[r2SCAN-D4//ωB97X-D3(BJ)] gaseous Ni(PH2)Cl (remark: the singlet is spin-contaminated, so the true gap may be twice this): energy of the singlet relative to the triplet = 23.2 kJ/mol